First-principles data

[r2SCAN-L] tetragonal SrCo2Pb2 (I4/mmm) (remark: doubtful: it includes the strain energy of another functional's geometry): enthalpy of formation = 0.1 eV atom⁻¹
[r2SCAN] cubic TaRuCoCu (F-43m): enthalpy of formation = 0.0 eV atom⁻¹
[PBEsol] monoclinic BaZnCd (C2/m): enthalpy of formation = -0.3 eV atom⁻¹
[r2SCAN] tetragonal Au5SiP (P4/mmm): enthalpy of formation = 0.3 eV atom⁻¹
[PET-MAD-S 1.6 (machine-learned potential)] orthorhombic Hf5Al (Cmmm): enthalpy of formation = -0.1 eV atom⁻¹
[HSE06] cubic Ta2CrCu (Fm-3m): enthalpy of formation = 0.3 eV atom⁻¹
[PET-OMat-S (machine-learned potential)] monoclinic Ir2P2TeS (P21): enthalpy of formation = -0.5 eV atom⁻¹
[mBEEF] monoclinic Fe5Ir (C2/m) (remark: doubtful: it includes the strain energy of another functional's geometry): enthalpy of formation = -0.1 eV atom⁻¹
[HSE06] rhombohedral LuGaO3 (R32) (remark: doubtful: it includes the strain energy of another functional's geometry): enthalpy of formation = -2.7 eV atom⁻¹
[BEEF-vdW] CaAg2Se4 (I41/a) (remark: doubtful: it relaxed to a cell whose proportions differ from the given one's by over 8%): enthalpy of formation = -0.5 eV atom⁻¹
[r2SCAN] tetragonal PdAuIn2 (P4/mmm): enthalpy of formation = -0.3 eV atom⁻¹
[SevenNet-0 (machine-learned potential)] monoclinic Sc6P3TeSe2 (C2/m): enthalpy of formation = -1.6 eV atom⁻¹
[WC] hexagonal TaNiGa (P-6m2) (remark: doubtful: it includes the strain energy of another functional's geometry): enthalpy of formation = -0.3 eV atom⁻¹
[vdW-DF-C09] monoclinic BaSr5SSe3Te2 (Cm) (remark: doubtful: it includes the strain energy of another functional's geometry): enthalpy of formation = -2.2 eV atom⁻¹
[r2SCAN+D3(BJ)] Na3AuI2 (I4/mmm): enthalpy of formation = -1.1 eV atom⁻¹
[HSE06] hexagonal HfZrCSe (P-6m2): enthalpy of formation = -1.4 eV atom⁻¹